* gas-phase reaction SiMe2(NMe2)2 → SiMe2(NMe2) + NMe2: PBE0-D3(BJ) (remark: not checked against measurements) bond dissociation enthalpy at 298 K 377.9 kJ/mol, reaction entropy at 298 K and 1 bar 201 J/(mol K)